{"formula": "Nb3Sb3O13", "sg": "Cm", "xc": "HSE06", "high-frequency dielectric constant": 4.22, "minimum optical phonon frequency at q = 0 [1/cm]": -123, "highest phonon frequency at Γ with the non-analytical term correction [1/cm]": 929}
{"formula": "Mg5Hf7Zr2N14 (magnesium hafnium zirconium nitride)", "sg": "C2/m", "case": "(171) surface plane", "xc": "r2SCAN", "surface energy [J/m²]": 1.43}
{"formula": "YSc5N6 (yttrium scandium nitride)", "sg": "C2/m", "xc": "r2SCAN", "compression modulus [GPa]": 203}
{"formula": "MgCoB4 (magnesium cobalt boride)", "sg": "Cmmm", "xc": "PBEsol", "ρ(300 K) for 8 nm × 8 nm wire [μΩ cm]": 24.8}
{"formula": "Ti6Sn7O26 (titanium tin oxide)", "sg": "C2/c", "case": "gap: HSE06, wavelength: 589, thickness: 500", "xc": "r²SCAN with independent particles and HSE06's gap, where absorption reaches 1 per μm", "photon energy at which the absorption coefficient reaches 1 μm⁻¹ [eV]": 4.30}
{"formula": "ZnAl2Se3", "sg": "P3m1", "xc": "HSE06+D3", "net magnetization [μ_B/atom]": 0.00}
{"formula": "scandium carbodiimide", "sg": "R-3c", "xc": "r2SCAN", "formation enthalpy [eV atom⁻¹]": -0.86}
{"formula": "InSi4P", "sg": "C2", "xc": "r2SCAN", "formation enthalpy [eV atom⁻¹]": 0.16}